Computed values

compound	system	theory	remark	shortest bond length between an H atom of the adsorbate and an Mo atom of the surface [Å]	largest change in Si–H bond distance upon adsorption [Å]	largest change in Si–N bond distance upon adsorption [Å]	largest change in C–N bond distance upon adsorption [Å]
SiH2(NEt2)2 adsorbed on Mo(110), with half a layer of O in threefold hollows (2×1)	coverage 0.55 per nm², intact	r²SCAN+rVV10	at best metastable, as a reacted form is lower in r2SCAN+rVV10	1.94	0.153	-0.024	0.011